Computed values

We ran HSE06 on r2SCAN geometries on a Ga atom (bonded to 4 O; 3.56 Å from the defect) at interstitial H (charge -1; as a hydroxyl; nearest metals Ga at 2.4 Å, Ga at 2.6 Å, Ga at 2.7 Å, Zn at 3.0 Å and Ga at 3.2 Å) in amorphous Ga-Zn oxide (Ga:Zn = 5:1) (remark: such values missed their lab check; a learned potential made the glass; metals trap two of the electrons; the sign means little, as η is near 1) and found that its ⁷¹Ga QCC (C_Q) is -7.3 MHz.
When a Ga atom (bonded to 4 O; 3.59 Å from the defect) (the lower in coupling of 2 such) at an O vacancy holding one H (charge +1; as H on metal; the missing O was bonded to 3 Ga; nearest metals Ga at 1.9 Å, Ga at 2.1 Å, Ga at 2.4 Å, Ga at 3.4 Å and Ga at 3.6 Å) in amorphous In-Ga oxide (In:Ga = 1:5) is calculated with HSE06 on r2SCAN geometries (remark: such values missed their lab check; a learned potential made the glass; includes a lasting rearrangement of the glass; the sign means little, as η is near 1), the ⁷¹Ga QCC (C_Q) is 19.8 MHz.